Task: estimate the r²SCAN with hybrid band edges result for the GaN/a-La0.6Ga0.4O1.5 interface (remark: a learned potential made the glass; this method failed a lab check: barrier for electrons).
Answer: CBO (insulator relative to the semiconductor) 1.416 eV

Task: estimate the HSE06 + SOC result for the GaAs0.3125Sb0.6875–Hg0.0625Cd0.9375Se heterointerface on a (110) GaSb substrate (remark: this method failed a lab check: barrier for electrons).
Answer: CBO (second layer relative to the first layer) -0.237 eV

Task: estimate the r²SCAN+rVV10 with HSE06 band edges result for R3m MoS2(0001) on R-3m NaScO2(0001).
Answer: VBO (film relative to the substrate) -0.34 eV and CBO (film relative to the substrate) -4.72 eV

Q: What does r²SCAN+rVV10 give for a film of CuAu-type NbIr(101) on rhombohedral RbSmS2(10-14)?
A: The d_min (film–substrate) is 2.41 angstrom and the interface dipole Δ is 2.10 eV.

Q: What does r²SCAN+rVV10 give for a TiAl(101) coating on ZrSiO4(100) (remark: this method failed its lab check)?
A: The ideal work of separation (W_sep) is 1.25 J/m^2, the work of adhesion (capped at twice the metal surface energy) is 1.25 J/m^2 and the Young contact angle θ_Y is 113 deg.

Q: What does r²SCAN give for a crystalline Ir3Tc electrode on a-ZrO2, interfacial oxygen 7 nm⁻² (remark: a learned potential made the glass)?
A: The Φ_m,vac (separated metal slab) is 6.360 eV and the ideal work of separation with unrelaxed surfaces is 2.015 J/m^2.

Q: What does r²SCAN+rVV10 give for a film of hexagonal NbN(10-11) on orthorhombic Ba3P4(010) (remark: this method failed a lab check: work of separation)?
A: The separation work is 2.23 J/m^2.

Task: estimate the r²SCAN+rVV10 with HSE06 band edges result for the 2D heterostructure In2Se3-tet/GeS (remark: this method failed a lab check: barrier for holes).
Answer: VBO (bottom layer relative to the top layer) 0.017 eV

Task: estimate the r²SCAN+rVV10 result for a film of zircon-type HfSiO4(101) on tetragonal InGaSb2(100) [zincblende (110)].
Answer: separation work 0.55 J/m^2, d_min (film–substrate) 2.32 angstrom and interface dipole Δ -0.47 eV

Q: What does r²SCAN+rVV10 give for a film of L12 ScRh3(100) on tetragonal MgSiAs2(001) (remark: this method failed a lab check: work of separation)?
A: The separation work is 3.44 J/m^2.

Task: estimate the r²SCAN with HSE06 band edges result for the RhSn/Ge(111) interface (remark: this method failed its lab check).
Answer: n-type SBH 0.65 eV and p-type SBH 0.01 eV

Q: What does r²SCAN give for the RuGa/3C-SiC(001) interface?
A: The specific interface energy γ_i is 1.37 J/m^2.

Q: What does r²SCAN+rVV10 give for a CuPd(110) coating on Nb-ended Nb2AlC(0001) (remark: this method failed its lab check)?
A: The ideal work of separation (W_sep) is 4.69 J/m^2, the work of adhesion (capped at twice the metal surface energy) is 3.90 J/m^2 and the Young contact angle θ_Y is 0 deg.

Task: estimate the r²SCAN+rVV10 result for a film of tetragonal TiAl(110) on trigonal HfTe2(0001).
Answer: separation work 0.92 J/m^2, d_min (film–substrate) 2.77 angstrom and contact potential difference -0.67 eV

Task: estimate the r²SCAN+rVV10 result for I222 Ag2BaSnSe4(010) on Fm-3m SrF2(111).
Answer: separation work 0.29 J/m^2, d_min (film–substrate) 2.65 angstrom and interface dipole Δ 0.76 eV

Q: What does r²SCAN+rVV10 give for a film of NaCl-type ThP(100) on rhombohedral InF3(11-20)?
A: The d_min (film–substrate) is 2.10 angstrom and the interface dipole Δ is -2.94 eV.

Task: estimate the r²SCAN with HSE06 band edges result for the Y3Si5/Si(110) interface, with Sb segregated at the interface (remark: this method failed its lab check).
Answer: n-type SBH 0.31 eV and p-type SBH 0.80 eV

Task: estimate the r²SCAN with HSE06 band edges result for the MoIr3/ZnO(0001) interface (remark: this method failed its lab check).
Answer: n-type SBH 0.94 eV and p-type SBH 1.55 eV

Q: What does r²SCAN+rVV10 with HSE06 band edges give for a film of rhombohedral As(0001) on tetragonal HgCdTe2(001) [zincblende (100)] (remark: this method failed a lab check: a barrier's change between two metals on one substrate)?
A: The n-type SBH is -0.01 eV and the p-type SBH is 0.44 eV.

Task: estimate the r²SCAN result for the AuZn/β-Ga2O3(-201) interface.
Answer: specific interface energy γ_i 0.89 J/m^2

Task: estimate the r²SCAN+rVV10 with HSE06 band edges result for tetragonal AlGaAs2(001) [zincblende (100)] on an orthorhombic InGaN2(100) [wurtzite (11-20)] substrate.
Answer: VBO (film relative to the substrate) 0.47 eV and CBO (film relative to the substrate) 0.62 eV

Q: What does r²SCAN+rVV10 give for a film of MAX-phase V2GaC(0001) on rhombohedral AlF3(01-12)?
A: The d_min (film–substrate) is 2.05 angstrom and the interface dipole Δ is -1.21 eV.

Q: What does r²SCAN with HSE06 band edges give for the PtSi/Si(111) interface, with Se segregated at the interface (remark: this method failed its lab check)?
A: The n-type SBH is 0.34 eV and the p-type SBH is 0.77 eV.

Task: estimate the r²SCAN result for the GaN/a-Ga0.5Ta0.5O1.45N0.36 interface (remark: a learned potential made the glass).
Answer: insulator density 6.294 g cm⁻³ and electronic contribution to the insulator's dielectric constant 4.034